Task: estimate the DFT-r2SCAN result for Cu on the Rh site in intermetallic HfRhCoIn (I-4m2) (substitution level 1/8).
Answer: density of electronic states g(E) within roughly 0.4 eV on either side of the Fermi level 0.323 states/eV per atom, near-EF spin polarization 0.31 %, M_tot per cell 0.287 μB and largest local magnetic moment (spin contribution) 1.551 μB

Task: estimate the DFT-PBEsol result for intermetallic CaCo4In6 (100) (I-42m) (film thickness 9.9 Å).
Answer: work function Φ 4.08 eV

Task: estimate the DFT-r2SCAN result for a neutral Pd-site vacancy (10-fold site) in palladium bismuth arsenide Pd7BiAs2 (Fmmm) (30 atoms per supercell, pure elements as reference).
Answer: formation energy E_f 0.77 eV

Q: What does optB88-vdW give for a neutral Se vacancy (site 6 of 8) in Ta2Sn3S2Se8 (P3m1) (45-atom cell, from the pure elements) (remark: doubtful: it includes the strain energy of another functional's geometry)?
A: The formation energy E_f is 0.81 eV.

Q: What does evGW0@r2SCAN give for hexagonal perovskite BaNiO3?
A: The theoretical largest spacing between adjacent energy levels near the Fermi level is 3.345 eV and the theoretical E_LUMO − E_HOMO is 3.345 eV.

Q: What does DFT-r2SCAN give for V substituting for Hf in a sheet of Hf3S4Se2 (1 in 12)?
A: The energy of substitution is 2.84 eV.

Task: estimate the DFT (LDA) result for the (10-10) surface of Sc3Ru2IrAl3 (P-62m) (17.6 Å film).
Answer: theoretical band-gap energy 0.00 eV

Task: estimate the SCAN result for Rb5CuO2Te (P4/mmm).
Answer: average volume per atom 32.6 Å³/atom

Task: estimate the DFT-PBEsol result for Fe2TlSnO6 (R3).
Answer: density of electronic states g(E) within roughly 0.4 eV on either side of the Fermi level 0.490 states/eV per atom, near-EF spin polarization -10.03 % and largest local magnetic moment (spin contribution) 3.577 μB

Task: estimate the DFT-r2SCAN result for intermetallic MgRuGa (110) (I4mm) (film thickness 6.7 Å).
Answer: surface energy σ 1.53 J m⁻²

Task: estimate the PET-OMat-S (machine-learned potential) result for intermetallic VWRu (P4/nmm).
Answer: average volume per atom 14.6 Å³/atom

Task: estimate the rVV10 result for a two-dimensional crystal of BaPb2C2O6F2 (R-3m) (layer count 2).
Answer: ionisation energy 5.30 eV

Q: What does MACE-MPA-0 (machine-learned potential) give for Cl on the Al site in aluminum germanide Al6Ge5 (R-3c) (substitution level 1/24)?
A: The energy of substitution is -0.30 eV.

Task: estimate the HISS result for a neutral Cu-on-S antisite (next to 3 Cu and 1 Zr) in a sheet of copper zirconium sulfide Cu2ZrS3 (supercell size: 36 atoms) (remark: doubtful).
Answer: ionisation energy 4.88 eV

Task: estimate the TASK result for Cu substituting for Al in zinc-blende AlAs (F-43m) (1 in 16) (remark: doubtful: the moment doesn't fit the electron count, so bands are partly filled on this k-mesh).
Answer: M_tot per cell 0.876 μB and largest local magnetic moment (spin contribution) 0.221 μB

Q: What does DFT-r2SCAN give for the rubidium lithium rhodium fluoride RbLiRhF6 (P312)?
A: The largest local magnetic moment (spin contribution) is 0.657 μB.